Task: estimate the r2SCAN on HSE06 geometries result for the (Cl_O–F_i) defect complex in baddeleyite (ZrO2) (charge -1, spin 1/2, on the O site with 3 Zr at a mean 2.09 Å, about C1 symmetry, nucleus: Zr with 7 O at 2.04 to 2.35 Å and 1 Cl at 3.26 Å, 4.01 Å from the atom with the most spin) (remark: hardly checked against measurements for such a metal; much of the isotropic part may be the PAW potential's error; the isotropic part is numerically unsure by about 3 MHz; the orbital term is left out, and may be large; the isotropic part lacks core polarization; in a test radical the isotropic part was over 25% off the all-electron value).
Answer: ⁹¹Zr isotropic hyperfine coupling constant 3.65 MHz

Task: estimate the hybrid DFT (HSE06) result for the (Ta_Hf–Y_Zr) defect complex in HfZrO4 (Pc) (polar orthorhombic phase, Hf and Zr in alternate (001) planes, charge +1, spin 1/2, about C1 symmetry, nucleus: Zr with 7 O at 1.98 to 2.32 Å, 3.1 Å from the atom with the most spin) (remark: a lower, rearranged state exists; the isotropic part is numerically unsure by about 3 MHz; the isotropic part lacks core polarization).
Answer: ⁹¹Zr isotropic hyperfine coupling constant 3.13 MHz